Simulation summary

compound	system	functional	remark	Ga 2p3/2 BE (vs. E_vac of the adsorbate-free surface, one-point calibration to experiment) [eV]
β-Ga₂O₃ (010) surface without adsorbates	surface Ga atom (bonded to 3 O, and to Br of the adsorbate; 0.1 Å below the adsorbate-free surface's top heavy atom; Ga-O 1.76 to 1.87 Å, Ga-adsorbate Br 2.57 Å) beside reacted HBr (split into Br (on Ga) and H (on O)), surface coverage 0.73 nm⁻²	r2SCAN ΔSCF on r2SCAN+rVV10 geometries	its lab check passed, but had no case like this; the surface is metastable, as it has a lower form; its calibration, in a metal, may not carry over; other products may be lower	1123.26